β-Si3N4(0001) with 6.0 NH2 and 6.0 NH per nm², N atom (in Cl5H5HfN3Si2; bonded to 2 H and Hf; accepting an H bond from N) of the adsorbed product of the step Hf-N-H* + Si2Cl6 → Hf-N-Si(SiCl3)Cl2* + HCl (earlier: HfCl4 binds at N-H and loses Cl as HCl, then NH3 replaces the grafted group's Cl with NH2, releasing HCl (three times); SiCl3 = trichlorosilyl), coverage 0.67 per nm² by PBEsol ΔSCF on r2SCAN+rVV10 geometries (remark: its lab check passed, but had no case like this; the product may have lower forms) → core-level N 1s binding energy (from the vacuum level of the adsorbate-free surface, calibrated to one measured line) 401.33 eV, core-level N 1s binding-energy shift (relative to the substrate's own line) 0.78 eV